Calculated properties

At the r2SCAN level, Mn diffusion along the Σ19 (331)[1-10] symmetric tilt grain boundary in fcc Cu (remark: this method missed its lab check) shows a migration barrier of the pair of substitutional Mn and a vacancy on Cu sites (along [1-10]) of 0.83 eV, a migration barrier of the pair of substitutional Mn and a vacancy on Cu sites (along [11-6]) of 1.05 eV, a migration barrier of the Mn interstitial or interstitialcy (along [1-10]) of 0.78 eV and a migration barrier of the Mn interstitial or interstitialcy (along [11-6]) of 1.13 eV.